Calculated properties

Within r²SCAN, Cd4Zn4S7 in F-43m, #216 is found to have an elastic shear modulus of 25 GPa and a Young's modulus of 67 GPa. TaGaSb in P4/nmm, #129 was studied in r²SCAN, where its elastic shear modulus equals 89 GPa and its Young's modulus equals 219 GPa. In7Ga8Al16IrO48 in P1 was studied in r²SCAN, where its elastic shear modulus equals 69 GPa and its Young's modulus equals 181 GPa. Within r²SCAN, Ac3AlN in Pm-3m, #221 is found to have an elastic shear modulus of 40 GPa and a Young's modulus of 99 GPa. Within r²SCAN+rVV10, DyScS3 in Pnma is found to have an elastic shear modulus of 41 GPa and a Young's modulus of 105 GPa. Hf2Ti7VN10 in Pm, #6 was studied in r²SCAN, where its elastic shear modulus equals 186 GPa and its Young's modulus equals 457 GPa. Within r²SCAN+U+rVV10, Na2Mg3Fe5O10 in P-1 is found to have an elastic shear modulus of 89 GPa and a Young's modulus of 225 GPa. Within r²SCAN, BeZn2Si3As6 in I-42d, #122 is found to have an elastic shear modulus of 53 GPa and a Young's modulus of 130 GPa. Within r²SCAN, Ni2Th7O12 in P-3m1, #164 is found to have an elastic shear modulus of 66 GPa and a Young's modulus of 177 GPa. Cu2HgSnSe2S2 in C2, #5 was studied in r²SCAN+rVV10, where its elastic shear modulus equals 22 GPa and its Young's modulus equals 60 GPa. Within r²SCAN, Mn3Co in P4/mmm is found to have an elastic shear modulus of 72 GPa and a Young's modulus of 176 GPa. Bi4TeI in P-3m1, #164 was studied in r²SCAN+rVV10, where its elastic shear modulus equals 13 GPa and its Young's modulus equals 34 GPa. Within r²SCAN+rVV10, InBS3 in R-3c, #167 is found to have an elastic shear modulus of 32 GPa and a Young's modulus of 84 GPa. Within r²SCAN, Gd2Ti2O5Se2 in I4/mmm, #139 is found to have an elastic shear modulus of 55 GPa and a Young's modulus of 138 GPa. Within r²SCAN, Ge2Ir4O3 in P-1, #2 is found to have an elastic shear modulus of 60 GPa and a Young's modulus of 148 GPa. Bi2O3 in Pa-3 was studied in r²SCAN+rVV10, where its elastic shear modulus equals 17 GPa and its Young's modulus equals 45 GPa. Measurements on Bi2O3 (β (tetragonal)) find a Young's modulus of 90 GPa (490 nm film on fused quartz, (021) oriented, nanoindentation).